DFT results

crystal; symmetry; functional; formation energy [eV atom⁻¹]; experimental value
Sc2ZrOs2Cd; P4/mmm; r²SCAN; -0.53; -
Ti2AlO5; C2/m, #12; HSE06; -3.13; -
In4Ag11Mg9; Cmmm, #65; r²SCAN; -0.15; -
L12 Ni3Sn; Pm-3m; r²SCAN; -0.13; Ni3Sn (MgCd3 type, P63/mmc): formation enthalpy = -0.267 eV/atom (298 K)
SnAlV6; Pm-3, #200; r²SCAN; -0.15; -
Er2Li2B2TeO10; P2_1/c, #14; r²SCAN; -2.68; -
CsLaSe2; R-3m; r²SCAN; -2.09; -
HfNb2C2; Immm; r²SCAN; -0.74; -
AlLa3O; Pm-3m, #221; r²SCAN; -1.46; -
In8PdSc2; P4/mmm, #123; r²SCAN; -0.42; -
CdI2-type HfTe2; -; r²SCAN; -0.99; -
LiZnBO3; Cc; HSE06; -2.16; -